r2SCAN gives AgPt in No. 129 (4/4 superlattice) a volume of 16.2 Å³ per atom.
HSE06 predicts that ZnY2ScC in No. 123 has a volume of 21.6 Å³ per atom.